crystal & symmetry & case & functional & workfunction [eV] \\
\hline
TiAu2(001) surface & I4/mmm & 12.7 Å thin film & AM05 & 4.97 \\